Simulation summary

With HSE, we obtain for orthorhombic MgSnSSe (space group Pmm2) a computed band gap of 0.0 eV.
With HSE06@PBE, we obtain for MgZnSi2O6 (space group R3) a computed band gap of 6.6 eV.